Calculated properties

According to LDA, In5Ga2PSb6 (R3m) has a ΔH_f of -0.10 eV atom⁻¹.
At the vdW-DF3-opt1 level, trigonal Rh₂Au₃Zn₄ (#164) shows a density of states within about 0.2 eV of the Fermi energy of 0.258 states/eV per atom.
At the r²SCAN level, orthorhombic Ti₂N₂S (#36) shows a cell volume per atom of 18.0 Å^3/atom.
At the HSE level, the (010) surface of InSb2Se (P-1) (7.0 Å film) shows an E_surf of 0.02 J/m^2.